DFT results

SiO2 (amorphous, 4.1 surface OH per nm²), C atom (in a molecule with no bond to the surface; bonded to 3 H and O; one of 3 alike) of intact adsorbed Si(nPr)(OMe)3, surface concentration Γ = 0.69 nm⁻² | r²SCAN ΔSCF on r²SCAN+rVV10 geometries (remark: not checked against measurements; one small patch, and a learned potential made the glass; the surface is metastable, as it has a lower form) | core-level C 1s binding-energy shift (relative to C bonded to 3 H and O in gaseous Si(nPr)(OMe)3): -0.16 eV | initial-state part of the C 1s shift (relative to C bonded to 3 H and O in gaseous Si(nPr)(OMe)3): 0.47 eV | final-state (screening) part of the C 1s shift (relative to C bonded to 3 H and O in gaseous Si(nPr)(OMe)3): -0.63 eV
Ga2O3 [C2/m], monoclinic β-Ga₂O₃ type, a > c > b, β = 104°, under uniaxial compressive stress along [010] | DFT-r2SCAN | strain perpendicular to both the compression axis and [100] at 0.8% axial shortening: 0.0 % | strain perpendicular to both the compression axis and [100] at 2% axial shortening: 0.1 % | strain perpendicular to both the compression axis and [100] at 4% axial shortening: 0.2 % | strain perpendicular to both the compression axis and [100] at 6% axial shortening: 0.3 % | strain perpendicular to both the compression axis and [100] at 8% axial shortening: 0.4 % | strain perpendicular to both the compression axis and [100] at 10% axial shortening: 0.5 %